* yttrium cobalt boride (Y3Co5B2) (P4/mbm, #127): DFT (r2SCAN) calculated band gap 0.00 eV
* Pr2MgNi2 (P4/mbm): DFT (r2SCAN) field gradient Vzz (Mg) 0.65 ×10²¹ V/m², field gradient's asymmetry (Mg) 0.00, quadrupole coupling size (Mg) 3.12 MHz, highest NQR line (Mg) 0.937 MHz, field gradient Vzz (Ni) 3.57 ×10²¹ V/m², field gradient's asymmetry (Ni) 0.12
* K2HgSn (Cmcm): DFT (r2SCAN) field gradient Vzz (K) -1.06 ×10²¹ V/m², field gradient's asymmetry (K) 0.56, quadrupole coupling size (K) 1.54 MHz, highest NQR line (K) 0.809 MHz, field gradient Vzz (Sn) -9.45 ×10²¹ V/m², field gradient's asymmetry (Sn) 0.08
* cadmium manganese iodide (Cd2MnI6) (P-31m, #162): r2SCAN+U+rVV10 electron effective mass 0.79 electron masses
* Hf-Fe-In compound Hf5Fe4In (P4/mmm, #123): DFT (r2SCAN) nearest neighbours (Hf–Fe) 2.68 Å, nearest neighbours (Hf–In) 3.11 Å
* SrLaMnFeO6 (Cm, #8): r2SCAN+U field gradient Vzz (Fe) 0.39 ×10²¹ V/m², field gradient's asymmetry (Fe) 0.38
* Ag2HgSnTe2S2 (Fmm2, #42): r2SCAN+rVV10 sunlight absorbed by an opaque piece 71 %, daylight through a 10 nm film 52 %, width of hyperbolic range 0.00 eV, mean interband ε2 from 800 to 2500 nm 3.5
* rubidium potassium silver bromide (RbKAg2Br4) (I222, #23): r2SCAN+rVV10 electron effective mass 0.92 electron masses
* gadolinium nickel boride (Gd3Ni13B2) (P6/mmm, #191): DFT (r2SCAN) nearest neighbours (Ni–B) 2.03 Å, nearest neighbours (Ni–Ni) 2.41 Å, nearest neighbours (Gd–B) 2.85 Å, nearest neighbours (Gd–Ni) 2.85 Å
* MgNiN (P4/mmm): DFT (r2SCAN) log moment slope with log volume 0.56, hydrostatic bulk modulus 125 GPa
* PaTi6Sn4 (R-3m): DFT (r2SCAN) magnetisation 0.23 T, spin polarisation at Fermi level -35 %
* La4TiO4Se4 (C2/m, #12): DFT (r2SCAN) elastic constant (C46) 2.4 GPa
* Zn2SnSb2 (I4cm), 119Sn Mössbauer spectrum: r2SCAN+rVV10 isomer shift against CaSnO3 or SnO2 (Sn) 3.00 mm/s, quadrupole splitting (Sn) 0.50 mm/s, field gradient Vzz (Sn) -5.98 ×10²¹ V/m², field gradient's asymmetry (Sn) 0.00
* C13H12Cl2N4OS (P-1): r2SCAN+rVV10 distance to the next valence band 0.00 eV
* Y4C2BiSb (P-6m2): DFT (r2SCAN) mean Bader basin volume (Y) 15.6 Å³, mean Bader basin volume (C) 21.1 Å³, mean Bader basin volume (Bi) 38.6 Å³, mean Bader basin volume (Sb) 36.5 Å³
* Hf-Au-Zn compound HfAuZn11 (C2/m, #12): DFT (r2SCAN) reflectance (450 nm) 59 %, reflectance (550 nm) 58 %, reflectance (633 nm) 60 %, reflectance (650 nm) 60 %
* cesium yttrium neptunium oxide (Cs2YNpO6) (R-3m, #166): DFT (r2SCAN) nearest neighbours (Np–O) 2.01 Å, nearest neighbours (Y–O) 2.24 Å, nearest neighbours (Cs–O) 3.02 Å
* Mg-Ir-Pd compound Mg6IrPd2 (P-3m1, #164): DFT (r2SCAN) nearest neighbours (Mg–Ir) 2.56 Å, nearest neighbours (Mg–Pd) 2.68 Å
* Ca-Zn-Ga-Al compound CaZn2GaAl (I-4m2, #119): DFT (r2SCAN) mean interband ε2 from 800 to 2500 nm 17
* BeSnAsP (Cc, #9): DFT (r2SCAN) hole mass (normal to the bc plane) 0.14 m_e, hole mass (along b) 0.76 m_e, hole mass (along c) 0.95 m_e
* Zr-V-Ir compound Zr6VIr5 (Cmmm, #65): DFT (r2SCAN) formation energy -0.76 eV per atom
* C7H16F3NO3S (P-1, #2): r2SCAN+rVV10 elastic constant (C45) 0.9 GPa, elastic constant (C46) -0.1 GPa, elastic constant (C56) -0.2 GPa
* vanadium rhodium arsenide (V4Rh5As5) (I-4, #82): r2SCAN shifted to the HSE06 gap calculated onset above band gap 0.30 eV, onset of direct absorption at 10 per μm 1.75 eV, direct absorption at 589 nm 33 per μm, efficiency of an ideal solar cell 0.5 μm thick by direct absorption 23.7 %
* TlBa2Cu2AmO7 (Pmm2, #25): r2SCAN+U states at the Fermi level 0.11 per eV per atom
* lithium tungsten phosphide (Li6WP4) (P63mc, #186): DFT (r2SCAN) energy above hull 9 meV/atom, cohesive energy 3.50 eV/atom, density 2.99 g/cm³, formation energy with spin-orbit coupling -0.681 eV/atom
* LaMg2Cu2 (C2/m): DFT (r2SCAN) nearest neighbours (Cu–Cu) 2.50 Å, nearest neighbours (Mg–Cu) 2.69 Å, nearest neighbours (La–Cu) 2.99 Å
* C13H14BrNO (P-1, #2): hybrid DFT (HSE06) calculated band gap 3.55 eV
* zinc nickel gallium oxide (ZnNiGaO4) (C2/c, #15): r2SCAN+U largest spin moment within a sphere 1.01 μB, mean spin splitting in the top 1 eV of filled states 0.059 eV, mean spin splitting in the bottom 1 eV of empty states 0.051 eV, best other order less best altermagnet 0.2 meV per magnetic atom
* protactinium neptunium nitride (Pa5NpN6) (C2/m, #12): DFT (r2SCAN) states at Fermi level with spin-orbit coupling 0.61 per eV per atom
* C6H12Cl2MnN4O2 (P21/c, #14): r2SCAN+rVV10 shifted to the HSE06 gap refractive index at 589 nm (along b) 1.61, refractive index at 589 nm (at 22° from c) 1.63, refractive index at 589 nm (at 27° from a) 1.69
* TlCdHfF7 (Cmcm): r2SCAN+SOC valence spin splitting 0.00 meV, valence spin splitting coefficient α 0.00 eV Å, conduction spin splitting 0.00 meV, conduction spin splitting coefficient α 0.00 eV Å
* magnesium nickel gold nitride (Mg2NiAuN) (P4/mmm, #123): DFT (r2SCAN) mean Bader basin volume (Mg) 5.3 Å³, mean Bader basin volume (Ni) 13.6 Å³, mean Bader basin volume (Au) 30.6 Å³, mean Bader basin volume (N) 13.8 Å³